GaInSeTe [Fmmm], +0.75% (001) biaxial strain
functional: PET-MAD-S 1.6 (machine-learned potential)
energy difference ΔE with respect to the unstrained lattice: 0.502 meV/atom
mean in-plane stress (negative in compression): 0.371 GPa

PtSnS4 [P-3m1], (0001) in-plane biaxial strain of +2%, no out-of-plane cell relaxation
functional: r²SCAN+rVV10
energy difference ΔE with respect to the unstrained lattice: 10.87 meV/atom
mean in-plane stress (negative in compression): 3.986 GPa